Computed values

Within vdW-DF-C09, PbTe (Cmcm, no. 63) is found to have a conduction-band effective mass of 0.19 m0. Experimentally, PbTe (cubic, Fm-3m) has an electron mass of 0.22 m_e (298 K).

Ni₃Co₃FeMn (C2/m, no. 12) was studied in DFT-r2SCAN (remark: doubtful), where its bulk modulus B0 equals 184 GPa.

Within SCAN+rVV10, ZnCr (P4/nmm, no. 129) is found to have a density of electronic states g(E) within roughly 0.2 eV on either side of the Fermi level of 0.619 states/eV per atom and an average vF of 3.170 10⁵ m/s.

GdMnSi (P4/nmm) (-0.5% biaxial strain in the (100) plane) was studied in PET-OMat-S (machine-learned potential), where its strain energy equals 0.276 meV atom⁻¹ and its half-trace of the in-plane stress tensor (compression negative) equals -0.499 GPa.

BiIrTi₆ (Pm3̄, no. 200) was studied in PBEsol+DMFT, where its calculated bandgap equals 0.00 eV.

Y₂Co₂CSn₂ (C2/m, no. 12) was studied in DFT-PBEsol, where its density of electronic states g(E) within roughly 0.2 eV on either side of the Fermi level equals 0.613 states/eV per atom.

Within DFT-PBEsol, Co₃MoSiGe₃ (P1, no. 1) (at 5 GPa) is found to have an average volume per atom of 12.4 Å3/atom.

Ni₈N (Fm3̄m, no. 225) (spins alternating (111) planes) was studied in DFT-PBEsol, where its magnetic moment per atom equals 0.00 μB/atom.

zinc-blende HgSe (F-43m) was studied in DFT-r2SCAN, where its density equals 7.855 g/cm^3, its mean nearest-neighbour distance equals 2.677 Å, its a equals 6.183 Å and its shortest Hg nearest-neighbor distance equals 2.677 Å. In the lab, it shows a density of 8.21 g/cm³ (cubic, 298 K) and a = 6.07 Å (zinc blende, 300 K).

Within PBE+U, RhEu₃B₄ (Immm, no. 71) is found to have a magnetic moment per atom of 2.70 μB/atom.

Within DFT-PBEsol, Be2Mg3SSe4 (I-4m2) is found to have a heat of formation of -1.02 eV per atom.

Within DFT-HSE06, rock-salt YN (Fm-3m) is found to have a calculated bandgap of 1.08 eV. Experimentally, YN (Fm-3m) has a band gap of 1.5 eV.